When a B_Si-V_C pair in 4H-silicon carbide (4H polytype, charge state +1, C_3v symmetry) is calculated with HSE06 at r2SCAN's lattice, the average distance between the defect B atom and 3 neighboring C atoms is 1.637 Å.
We ran HSE06 at r2SCAN's lattice on a B_C-Ge_C pair in cubic diamond (carbon) (+1 charge state, C_3v configuration) and found that its average distance between the defect B atom and 3 neighboring C atoms is 1.525 Å.